Compound, Symmetry, Case, Theory, Remark, Result
Zr2Ir3Pt3, Pmmm, "species: H2 N2 O2, one step: N2", r2SCAN, -, energy given off on taking up H2 0.00 eV per molecule; mass that the first step takes up as H2 0.00 %; energy given off on taking up N2 1.51 eV per molecule; mass that the first step takes up as N2 1.4 %; energy given off on taking up O2 8.02 eV per molecule; mass that the first step takes up as O2 2.4 %
TiB, Pnma, -, r2SCAN, -, energy given off on taking up H2 1.44 eV per molecule; mass that the first step takes up as H2 0.86 %
La3RuPb, Pnma, -, r2SCAN, -, energy given off on taking up H2 1.63 eV per molecule; mass that the first step takes up as H2 0.56 %
LiPt₂Al, No. 139, species: H2, r2SCAN, -, energy given off on taking up H2 0.22 eV per molecule; mass that the first step takes up as H2 0.71 %
La₃RuIn, No. 62, -, r2SCAN, the crystal is unstable, energy given off on taking up H2 1.90 eV per molecule
Ti5Sn2Si, I4/mcm, -, r2SCAN, -, energy given off on taking up H2 1.28 eV per molecule; mass that the first step takes up as H2 0.40 %